Within r2SCAN meta-GGA, PtGdSb (space group #186) is found to have an exothermicity of the N$_2$ uptake reaction of 1.26 eV per molecule and a gravimetric N$_2$ uptake in the first step of 2.5 %. Au$_5$MgGd (space group #119) was studied in r2SCAN meta-GGA, where its exothermicity of the N$_2$ uptake reaction equals 2.56 eV per molecule and its gravimetric N$_2$ uptake in the first step equals 0.4 %. BiPdGd (space group #216) was studied in r2SCAN meta-GGA, where its exothermicity of the N$_2$ uptake reaction equals 2.20 eV per molecule and its gravimetric N$_2$ uptake in the first step equals 3.0 %. Within DFT (PBE), Bi$_2$In$_2$Ca (space group #194) (species: N2) is found to have an exothermicity of the N$_2$ uptake reaction of 0.43 eV per molecule and a gravimetric N$_2$ uptake in the first step of 0.7 %. Within r2SCAN+rVV10, Zn$_2$CaGe$_2$ (space group #139) is found to have an exothermicity of the N$_2$ uptake reaction of 1.68 eV per molecule. Within r2SCAN meta-GGA, Ni$_2$Mn$_2$Sb (space group #156) is found to have an exothermicity of the N$_2$ uptake reaction of 1.51 eV per molecule and a gravimetric N$_2$ uptake in the first step of 1.8 %. Within r2SCAN+rVV10, NdPbSb2 (space group Pmmn) is found to have an exothermicity of the N$_2$ uptake reaction of 0.90 eV per molecule.